## Rb2NbCl6 in Fm-3m, O_Cl defect, 1 in every 24 substituted
HSE06 hybrid DFT results
density of states within about 0.4 eV of the Fermi level: 0.351 states/eV per atom